Compound & Symmetry & System & Method & Remark & Result \\
\hline
Ag2CdSiSe4 & Pmn21 & - & MACE-MPA-0+D3(BJ) (machine-learned potential) & - & formation energy -0.34 eV per atom \\
H6InGaN2F6 & Cm & - & DFT-LDA & doubtful & hole mass (harmonic mean over directions) 4.563 m_e \\
MgPb4Se5 & R-3m & - & HSE & - & lattice constant a 4.253 Å; lattice constant c 52.65 Å; density 7.540 g/cm³; mean distance to the nearest neighbour 2.993 Å \\
CHf2N & P4/mmm & - & revTPSS & - & computed band gap 0.00 eV \\
Cr2F8NiSr & Cmmm & - & MACE-MPA-0 (machine-learned potential) & without LO-TO splitting & highest zone-center phonon 475 cm⁻¹ \\
CS14 & R-3m & - & r2SCAN+D3(BJ) & - & lowest optical phonon at the zone centre (negative if imaginary) 33.76 cm⁻¹ \\
AlH5Na2 & P4/mmm & (110)-plane biaxial strain: +2.4% & AM05 & - & computed smallest direct gap 1.963 eV \\
C6H23N3NiO7Te & P-1 & - & rVV10+U & - & magnetic moment 0.05 μB per atom \\
CoFe4Ga2 & R-3m & - & DFT-LDA & - & volume 10.9 Å³ per atom \\
ILiO2 & P4_2/ncm & - & rev-vdW-DF2 & - & shear modulus (Hill average) 18.75 GPa; Young's modulus (Hill average) 48.99 GPa; elastic constant C11 64.96 GPa; elastic constant C12 49.63 GPa; elastic constant C13 21.99 GPa \\
HfInPd2 & P4/mmm & (001)-plane biaxial strain: -0.8% & WC & - & density of states within about 0.2 eV of the Fermi level 0.508 states/eV per atom; mean Fermi velocity 4.238 10⁵ m/s \\
CoGeV & P-43m & - & PET-OMat-S (machine-learned potential) & - & shear modulus (Hill average) 68.35 GPa; Young's modulus (Hill average) 177.6 GPa; highest zone-centre vibration of the computed cell 346.6 cm⁻¹; energy relative to the F-43m order 239.2 meV/atom; Poisson's ratio (Hill average) 0.299; longitudinal speed of sound in a polycrystal 5.867 km/s \\